DFT results

With LDA on r²SCAN+rVV10 geometries, we obtain for a substrate-free ZrO2 film with a thickness of 8 cation layers, cut parallel to the (011) plane of the polar Pca21 crystal (polar axis along c, each face with 1 × (2 N substituted for 3 O) per 38 Å² surface cell) (remark: not checked against measurements) a vacuum level (VL) offset of the +P face with respect to the −P face of -0.50 eV.
Calculations on a substrate-free HfO2 film with a thickness of 4 cation layers, cut parallel to the (101) plane of the polar Pca21 crystal (polar axis along c, clean surfaces) with r²SCAN+rVV10 (remark: not checked against measurements; it may have no barrier to the lower form; only metastable) yield a vacuum level (VL) offset of the +P face with respect to the −P face of -1.14 eV.
Calculations on a free-standing (001) film of 6 cation layers cut from polar orthorhombic (Pca21) Hf0.5Zr0.5O2 (polar axis c, Hf and Zr in alternate planes, 1×2 cell, with 1 × (F⁻ added on the positive face and O replaced by F on the negative face) per 53 Å² cell) with HSE06 on r²SCAN+rVV10 geometries (remark: not checked against measurements) yield a vacuum level (VL) offset of the +P face with respect to the −P face of 0.45 eV.